First-principles data

transition-state theory on optB88-vdW//r²SCAN+rVV10 predicts that the reaction O-H* + HfCp(OMe)3 → O-Hf(C5H5)(OMe)2* + MeOH (HfCp(OMe)3 = (cyclopentadienyl)trimethoxohafnium) on amorphous SiO2 surface with an OH density of 4.1 nm⁻² (1.45 nm² supercell, gas pressure 10 Pa) (remark: not checked against measurements; one patch of a glass that a learned potential made; the slab has a lower form) has an EA (Arrhenius) for volatile product desorption at 250 °C of 0.52 eV and a log10(k_des/s⁻¹) of the gaseous product at 250 °C of 11.9.